DFT results

DFT-r2SCAN run on Au7Ge (Fm-3m) finished: absorption cross section per unit volume of a small sphere in water from 400 to 700 nm = 23 μm²/μm³, absorption cross section per unit volume of a small sphere in water from 700 to 1350 nm = 2.0 μm²/μm³
DFT-r2SCAN run on Ta2NiB2 (Immm) finished: intraband plasma frequency = 4.58 eV, root-mean-square Fermi velocity = 4.63 ×10⁵ m/s, λ × ρ_0 = 11.2 ×10⁻¹⁶ Ω m², smallest intraband plasma frequency = 3.78 eV, plasma frequency along the direction where it is highest = 5.30 eV, product of resistivity and electron mean free path along the most favourable axis = 8.59 ×10⁻¹⁶ Ω m²
DFT-r2SCAN run on PdAu4In (C2/m) finished: G-modulus = 23.1 GPa, Young's modulus = 65.7 GPa, Poisson's ratio ν = 0.42, ρ = 15.9 g/cm^3, K = 141 GPa, universal elastic anisotropy index = 1.6
r2SCAN+rVV10 run on Cs3InO3 (P21/c) finished: 2p-projected electron count per O site in the occupied bands = 5.2, centre of gravity of the occupied O 2p states with respect to the top of the valence band = -0.82 eV
r2SCAN shifted to the HSE06 gap run on RbF·H2O (Pnma) finished: refractive index in the long-wavelength limit = 1.42, optical permittivity ε_opt = 2.02, RI at 589 nm = 1.43, Δn (long-wavelength limit) = 0.027, 589 nm birefringence = 0.027, Abbe coefficient = 92
r2SCAN+rVV10 run on Sr2CaS3 (Immm) finished: electric field gradient V_zz at Sr = 0.68 ×10²¹ V/m², Sr quadrupolar asymmetry parameter η_Q = 0.88, Sr NQCC (absolute value) = 4.99 MHz, highest Sr NQR frequency = 0.777 MHz, electric field gradient V_zz at Ca = 0.88 ×10²¹ V/m², Ca quadrupolar asymmetry parameter η_Q = 0.57
DFT-r2SCAN run on MnN (P-1) finished: stiffness matrix element C45 = -2.6 GPa, stiffness matrix element C46 = -1.5 GPa, stiffness matrix element C56 = -9.5 GPa
r2SCAN+rVV10 run on RbCdPuTe3 (Cmcm) finished: mean Rb Bader volume = 29.6 Å^3, mean Cd Bader volume = 22.4 Å^3, mean Pu Bader volume = 23.2 Å^3, mean Te Bader volume = 47.0 Å^3
DFT-r2SCAN run on PrOs2 (P6_3/mmc) finished: E_form = -0.06 eV atom⁻¹
DFT-r2SCAN run on LaMgRu (Cmce) finished: Re ε_r at 633 nm wavelength = 9.4, imaginary part of the dielectric function at 633 nm = 19
DFT-r2SCAN run on LaYAgZn (P4mm) finished: E_form = -0.32 eV atom⁻¹
r2SCAN shifted to the HSE06 gap run on Al2SnS4 (Cccm) finished: refractive index in the long-wavelength limit = 2.56, optical permittivity ε_opt = 6.57, RI at 589 nm = 2.77, Δn (long-wavelength limit) = 0.134, 589 nm birefringence = 0.205, photon energy hν at the 1 per micron onset of direct absorption = 3.09 eV